Calculated properties

[r2SCAN] monoclinic Fe2Ni3 (C2/m, #12): second-order elastic constant C11 = 316 GPa, second-order elastic constant C12 = 167 GPa, second-order elastic constant C13 = 127 GPa, second-order elastic constant C22 = 240 GPa, second-order elastic constant C23 = 190 GPa, second-order elastic constant C33 = 274 GPa
[r2SCAN] cubic La3Sn (Pm-3m, #221): μ0M = 0.074 T, spin polarization at the Fermi level = -8 %
[r2SCAN] orthorhombic PdSn4 (Ccce, #68): bare conduction-electron plasma energy Ep = 4.60 eV, lowest of the three principal unscreened plasma energies = 4.33 eV, lowest bulk plasmon energy = 14.13 eV, −Re(ε)/Im(ε) at a wavelength of 633 nm = 0.42, solar-weighted absorptance of an optically thick sample = 28 %, visible light transmittance of a 10 nm film = 12 %
[r²SCAN+U] CuHg2NiF8 (P-1): mean Bader atomic volume of copper = 10.8 Å3, mean Bader atomic volume of mercury = 17.3 Å3, mean Bader atomic volume of nickel = 9.0 Å3, mean Bader atomic volume of fluorine = 12.9 Å3